* clean c-TaN(100) substrate, distorted, after SF6 adsorption, coverage 0.65 per nm², reacted: split into SF2 (on Ta) and 4 × F (on Ta), 4 S-F bonds opened: rev-vdW-DF2 (remark: the thin slab distorts; the surface is metastable, as it has a lower form) shortest bond from adsorbate F to surface Ta 1.91 Å